When tetragonal TiCd₈Sn₄Ge₃P₁₆ (space group I-4) is calculated with r2SCANh, the theoretical bandgap energy is 1.7 eV.